Formula  Symmetry  Case  Functional  Remark  Result
Os₂Al₂Si  No. 139  H in an interstitial position  r²SCAN  -  binding energy for single-H insertion -1.67 eV; ΔV_rel(H_i) 5.8 Å³; H-induced change in net cell magnetic moment (one atom added) 0.00 Bohr magnetons
alumotantite (AlTaO₄)  -  H in an interstitial position  r²SCAN  may include the filling of a band  binding energy for single-H insertion -1.58 eV
Lu₃Y₃Ni₂  No. 26  H in an interstitial position  r²SCAN  -  binding energy for single-H insertion 0.96 eV; ΔV_rel(H_i) 2.3 Å³; H-induced change in net cell magnetic moment (one atom added) -1.2 Bohr magnetons
ScVC  C2/m  interstitial H  r²SCAN  -  binding energy for single-H insertion 1.04 eV; ΔV_rel(H_i) 1.5 Å³; H-induced change in net cell magnetic moment (one atom added) 0.00 Bohr magnetons
Sc5In7Sn8  P4/m  interstitial H  r²SCAN  -  binding energy for single-H insertion -0.68 eV; ΔV_rel(H_i) 5.5 Å³; H-induced change in net cell magnetic moment (one atom added) 0.00 Bohr magnetons
LiZrPd  P4/nmm  interstitial H  r²SCAN  -  binding energy for single-H insertion 0.88 eV; ΔV_rel(H_i) 3.0 Å³; H-induced change in net cell magnetic moment (one atom added) 0.00 Bohr magnetons
W₄BeB₄  No. 12  H in an interstitial position  r²SCAN  in a cell of 27 atoms  binding energy for single-H insertion -1.67 eV; ΔV_rel(H_i) 2.6 Å³
PdIn₃  No. 82  H in an interstitial position  r²SCAN  -  binding energy for single-H insertion -0.55 eV; ΔV_rel(H_i) 6.9 Å³; H-induced change in net cell magnetic moment (one atom added) 0.00 Bohr magnetons
W₇Tc₅Zn₂Si₂₂  No. 65  H in an interstitial position  r²SCAN  -  binding energy for single-H insertion -1.33 eV; ΔV_rel(H_i) 3.7 Å³; H-induced change in net cell magnetic moment (one atom added) 0.00 Bohr magnetons
WMo₂GeSi₅  No. 65  H in an interstitial position  r²SCAN  in a cell of 36 atoms  binding energy for single-H insertion -1.34 eV; ΔV_rel(H_i) 3.1 Å³
Fe₁₂Rh₁₆Ga₃  No. 225  H in an interstitial position  r²SCAN  -  binding energy for single-H insertion 0.09 eV; ΔV_rel(H_i) 1.3 Å³; H-induced change in net cell magnetic moment (one atom added) -0.11 Bohr magnetons; drop in the cell's total magnetization with one H atom added 0.11 Bohr magnetons
Zr₆Ta₂C₇  No. 225  H in an interstitial position  r²SCAN  -  binding energy for single-H insertion 0.82 eV; ΔV_rel(H_i) 0.1 Å³; H-induced change in net cell magnetic moment (one atom added) 0.00 Bohr magnetons
Lu₃Y₄Pd₄  No. 139  H in an interstitial position  r²SCAN  -  binding energy for single-H insertion 1.17 eV; ΔV_rel(H_i) 1.6 Å³; H-induced change in net cell magnetic moment (one atom added) 0.56 Bohr magnetons
TbYSb₂  No. 123  H in an interstitial position  r²SCAN  in a cell of 8 atoms  binding energy for single-H insertion -1.09 eV; ΔV_rel(H_i) 0.0 Å³
Ni4GeP  Pnma  interstitial H  r²SCAN  -  binding energy for single-H insertion -1.02 eV; ΔV_rel(H_i) 3.3 Å³; H-induced change in net cell magnetic moment (one atom added) 0.00 Bohr magnetons
SrCo2Al9  P6/mmm  interstitial H  r²SCAN  -  binding energy for single-H insertion -0.15 eV; ΔV_rel(H_i) 2.9 Å³; H-induced change in net cell magnetic moment (one atom added) 0.00 Bohr magnetons
CaAu₈Al₄  No. 139  H in an interstitial position  r²SCAN  -  binding energy for single-H insertion -0.72 eV; ΔV_rel(H_i) 3.0 Å³; H-induced change in net cell magnetic moment (one atom added) 0.00 Bohr magnetons
NaCl-type ErSb  -  H in an interstitial position  r²SCAN  4f moments left out  binding energy for single-H insertion -1.06 eV; ΔV_rel(H_i) -1.2 Å³; H-induced change in net cell magnetic moment (one atom added) 0.00 Bohr magnetons
Y₂ScPt₂  No. 148  H in an interstitial position  r²SCAN  -  binding energy for single-H insertion 0.83 eV; ΔV_rel(H_i) -4.8 Å³; H-induced change in net cell magnetic moment (one atom added) 0.00 Bohr magnetons
TaMo₇Ge₄Si₁₂  No. 139  H in an interstitial position  r²SCAN  -  binding energy for single-H insertion -0.86 eV; ΔV_rel(H_i) 2.9 Å³; H-induced change in net cell magnetic moment (one atom added) 0.00 Bohr magnetons
VReSi₄  No. 11  H in an interstitial position  r²SCAN  -  binding energy for single-H insertion -0.82 eV; ΔV_rel(H_i) 2.4 Å³; H-induced change in net cell magnetic moment (one atom added) 0.00 Bohr magnetons
Hf₃Zr₄TaC₄N₄  No. 139  H in an interstitial position  r²SCAN  in a cell of 16 atoms  binding energy for single-H insertion -1.63 eV; ΔV_rel(H_i) 2.8 Å³
LaCuAl₃  No. 129  H in an interstitial position  r²SCAN  -  binding energy for single-H insertion 1.06 eV; ΔV_rel(H_i) 4.0 Å³; H-induced change in net cell magnetic moment (one atom added) -0.76 Bohr magnetons
hexagonal ReB₂  No. 194  H in an interstitial position  r²SCAN  -  binding energy for single-H insertion -1.04 eV; ΔV_rel(H_i) 2.6 Å³; H-induced change in net cell magnetic moment (one atom added) 0.00 Bohr magnetons
π-GdBO₃  No. 15  H in an interstitial position  r²SCAN  -  binding energy for single-H insertion -2.32 eV; ΔV_rel(H_i) 1.1 Å³; H-induced change in net cell magnetic moment (one atom added) 1 Bohr magnetons
TiTaCN  No. 123  H in an interstitial position  r²SCAN  -  binding energy for single-H insertion -2.22 eV; ΔV_rel(H_i) 3.6 Å³
MgNi₂P₂  No. 139  H in an interstitial position  r²SCAN  -  binding energy for single-H insertion -1.10 eV; ΔV_rel(H_i) 4.1 Å³; H-induced change in net cell magnetic moment (one atom added) 0.00 Bohr magnetons
BeGa₂SnAs₄  No. 82  H in an interstitial position  r²SCAN  may include the filling of a band  binding energy for single-H insertion -1.75 eV
Ca₅Pd₂Ga  No. 140  H in an interstitial position  r²SCAN  -  binding energy for single-H insertion 0.76 eV; ΔV_rel(H_i) -4.7 Å³; H-induced change in net cell magnetic moment (one atom added) 0.00 Bohr magnetons
Y6Zr21C26  Fm-3m  interstitial H  r²SCAN  -  binding energy for single-H insertion 1.52 eV; ΔV_rel(H_i) -0.4 Å³; H-induced change in net cell magnetic moment (one atom added) -0.96 Bohr magnetons
NaAu₄In₂  No. 139  H in an interstitial position  MS2  in a cell of 14 atoms  binding energy for single-H insertion -0.52 eV; ΔV_rel(H_i) 11.3 Å³
CaCeAlGeO₆  No. 146  H in an interstitial position  r2SCAN+U  may include the filling of a band  binding energy for single-H insertion -3.45 eV